Calculations on a (110)-oriented film of BiNa (~14 Å slab cut parallel to the {100} planes of the cubic parent structure) with DFT (PBEsol) yield an E_vac − E_F of 3.15 eV.
Calculations on the (11-20) surface of Ni2AsI [P-6m2] (5.6 Å film) with DFT (PBE) yield an E_vac − E_F of 4.69 eV.
Calculations on the (001) surface of Hf3CN2 [Immm] (9.6 Å film) with DFT (LDA) yield an E_vac − E_F of 2.79 eV.
With DFT (PBE), we obtain for the (110) surface of MgLuLi2 [Fm-3m] (10.0 Å film) an E_vac − E_F of 3.22 eV.
Calculations on the (001) surface of FeB-type YNi [Pnma] (8.1 Å film) with DFT (PBE) yield an E_vac − E_F of 3.08 eV.
With DFT (PBEsol), we obtain for a CrN(11-20) slab [P-6m2, no. 187] (thickness t = 4.0 Å) (remark: doubtful) an E_vac − E_F of 4.39 eV.
Calculations on a 2H AlCu3 martensite(100) slab (thickness t = 6.4 Å) with PBEsol+D3(BJ) yield an E_vac − E_F of 4.87 eV.
With DFT (r2SCAN), we obtain for a Si2CGe(11-20) slab [P3m1, no. 156] (thickness t = 5.2 Å) an E_vac − E_F of 4.72 eV.
With DFT (PBE), we obtain for the (010) surface of Nb3TiO8 [Cmmm] (3.5 Å film) an E_vac − E_F of 5.24 eV.
Calculations on a bcc Fe(001) slab [Im-3m, no. 229] (thickness t = 14.2 Å) with DFT (PBE) yield an E_vac − E_F of 3.90 eV. In the lab, the (001) surface of Fe (Im-3m) shows a work function of 4.4 eV ((001) face, approximate value).
With DFT (PBE), we obtain for a CuMn4(10-11) slab [R-3m, no. 166] (thickness t = 8.5 Å) (remark: doubtful) an E_vac − E_F of 4.15 eV.
Calculations on a (0001)-oriented film of Ni2Co (~12 Å slab cut parallel to the {111} planes of the cubic parent structure) with DFT (r2SCAN) yield an E_vac − E_F of 4.72 eV.